First-principles data

rev-vdW-DF2//r2SCAN+rVV10 run on amorphous SiO2 with 4.1×10¹⁴ OH/cm², reaction O-H* + Ru(acac)2(CO)2 → O-Ru(acac)(CO)2* + Hacac (Ru(acac)2(CO)2 = bis(acetylacetonato)dicarbonylruthenium), 1.45 nm² periodic slab model (remark: r2SCAN+rVV10 missed its lab check on barriers; an approximate top, which may be no true saddle; crowded by its periodic images; one patch of a glass that a learned potential made; the saddle may be that of another motion; the slab has a lower form) finished: ΔE‡ (from the adsorbed state) = 1.08 eV, transition-state energy relative to the separated reactants = -0.13 eV